DFT results

rev-vdW-DF2//r2SCAN+rVV10 predicts that RuO4 adsorbed on (-111) facet of monoclinic HfO$_2$ bearing 2.3 terminal and 2.3 bridging hydroxyl (OH) groups per square nanometer (A = 1.31 nm² per cell) (remark: not checked against measurements) has an energy change on adsorption of the intact molecule (negative if bound) of -1.07 eV.